DFT results

## ZrW2HfSi4 (Pmm2), at 4 GPa
r²SCAN results
lattice constant a: 3.222 Å
lattice constant b: 7.852 Å
lattice constant c: 5.032 Å
density: 9.777 g/cm³
mean distance to the nearest neighbour: 2.575 Å

## CuGaSSe (Cc, #9), 2 GPa
PBEsol results
lattice constant a: 7.615 Å
lattice constant b: 7.616 Å
lattice constant c: 6.536 Å
density: 5.239 g/cm³
mean distance to the nearest neighbour: 2.284 Å
longest distance from Ga to its first shell of neighbours: 2.403 Å